compound & symmetry & method & result \\
\hline
Gd₃Au₄Al₂ & C2/m & r2SCAN & density of states at the Fermi energy including spin-orbit interaction 0.53 per eV per atom \\
V2PtC & P63/mmc & r2SCAN & density of states at the Fermi energy including spin-orbit interaction 0.58 per eV per atom; E_coh with spin-orbit coupling 6.14 eV/atom \\
MgRh₂Sn & Fm-3m & r2SCAN & density of states at the Fermi energy including spin-orbit interaction 0.39 per eV per atom \\
Ni₂Pt₂Cu & Immm & r2SCAN & density of states at the Fermi energy including spin-orbit interaction 0.87 per eV per atom; E_coh with spin-orbit coupling 4.76 eV/atom \\
Li₂Ba₃NpO₆ & C2/m & r2SCAN & density of states at the Fermi energy including spin-orbit interaction 0.07 per eV per atom \\
Mg₂AuIn₈ & P4/mmm & r2SCAN & density of states at the Fermi energy including spin-orbit interaction 0.41 per eV per atom \\
CrNiRhIr & Pmm2 & r2SCAN & density of states at the Fermi energy including spin-orbit interaction 0.96 per eV per atom; E_coh with spin-orbit coupling 5.01 eV/atom \\
Ce3Ir2B2N3 & I4/mmm & r2SCAN & density of states at the Fermi energy including spin-orbit interaction 0.54 per eV per atom \\
Y5RhAu2 & Pbam & r2SCAN & density of states at the Fermi energy including spin-orbit interaction 0.71 per eV per atom \\
ScPdPt & P6₃/mmc & r2SCAN & density of states at the Fermi energy including spin-orbit interaction 0.37 per eV per atom \\
Tl₂U₃OsO₁₂ & Cm & r2SCAN & density of states at the Fermi energy including spin-orbit interaction 0.48 per eV per atom \\
CrSnO₂ & R-3m & r²SCAN+U & density of states at the Fermi energy including spin-orbit interaction 0.10 per eV per atom \\
Hf₂Zn₃ & Cmcm & r2SCAN & density of states at the Fermi energy including spin-orbit interaction 0.63 per eV per atom; E_coh with spin-orbit coupling 3.54 eV/atom \\
NiCr₂Te₆ & P-31m & r²SCAN+rVV10 & density of states at the Fermi energy including spin-orbit interaction 0.40 per eV per atom \\
SrCaY₂Te₄ & P2/m & r²SCAN+rVV10 & density of states at the Fermi energy including spin-orbit interaction 0.44 per eV per atom \\
Hf₄RhGa₃ & Pmm2 & r2SCAN & density of states at the Fermi energy including spin-orbit interaction 0.52 per eV per atom \\